crystal; symmetry; functional; imaginary part of the interband dielectric function at 0.5 eV; imaginary part of the interband dielectric function at 0.75 eV; imaginary part of the interband dielectric function at 1 eV; imaginary part of the interband dielectric function at 1.25 eV; imaginary part of the interband dielectric function at 1.5 eV; imaginary part of the interband dielectric function at 2 eV
ScHfMn4; F-43m; r2SCAN meta-GGA; 35; 37; 44; 39; 32; 21
Ni4Ge3Si; P21/m; r2SCAN meta-GGA; 29; 22; 16; 19; 21; 24